r²SCAN run on orthorhombic iron nitride Fe3N2 (012) surface (space group Pbcm, no. 57), top layer N (out of Fe2N2), then N (out of FeN), Fe, Fe, Fe (out of FeN) and Fe2N2 and, on the other side, top layer N (out of FeN), then Fe (out of FeN), Fe2N (out of Fe2N2) and FeN finished: half the trace of the mean surface stress tensor (tensile positive) = 1.9 N/m